Computed values

Q: What does DFT-HSE06 give for rhombohedral CsCrTe2 (R3m) (at 0.5 GPa)?
A: The maximum local spin moment is 3.343 Bohr magnetons.

Task: estimate the DFT-HSE06 result for hexagonal neptunium monophosphide (P6_3/mmc) (remark: doubtful: it relaxed to a cell whose proportions differ from the given one's by over 8%).
Answer: maximum local spin moment 3.715 Bohr magnetons and ΔE relative to the B1 phase 37.31 meV atom⁻¹
In the lab, NpP (NaCl type, Fm-3m) shows an ordered moment of 1.8 μB (for Np, smaller of two moments in 3+3- structure).